HISS + transition-state theory with r2SCAN prefactors run on an O vacancy in amorphous InGaZnO4 of low density (5.24 g/cm³), 168-atom sample no. 5 (remark: a learned potential made the glass; not checked against measurements; the highest saddle's energy is only estimated; corrected for the glass's own relaxation) finished: activation energy for defect diffusion (charge +2, 100–400 °C) = 2.25 eV, log10 of the Arrhenius prefactor of the diffusivity in cm²/s for charge +2 between 100 and 400 °C = 0.2